GW (G0W0@r2SCAN) run on MgHg2ZnTe4 (P3m1) finished: computed minimum direct band gap = 0.845 eV
r2SCANh+SOC run on trigonal SrPtTeO6 (P312, no. 149), -4.5% (0001) biaxial strain finished: computed minimum direct band gap = 4.095 eV
DFT-HSE06 run on orthorhombic ordered Ga0.6In0.4As0.8Sb0.2 (Imm2, no. 44) finished: computed minimum direct band gap = 0.328 eV
DFT-PBEsol run on Sc2In2AlN5 (C2/m) finished: computed minimum direct band gap = 1.597 eV
GW (G0W0@HSE06) run on monoclinic osmium ruthenium antimonide OsRuSb4 (P2/m, no. 10) finished: computed minimum direct band gap = 1.232 eV
rVV10 run on monoclinic gallium aluminum telluride Ga2AlTe3 (C2/m, no. 12) finished: computed minimum direct band gap = 0.968 eV
DFT (LDA) run on hexagonal ordered Ge0.5Si0.5C (P-6m2, no. 187), at p = 3 GPa finished: computed minimum direct band gap = 1.435 eV
HSE06+D3(BJ) run on triclinic ZnAsSe2S (P-1, no. 2), lattice fixed to that of ZnPSe2S finished: computed minimum direct band gap = 2.074 eV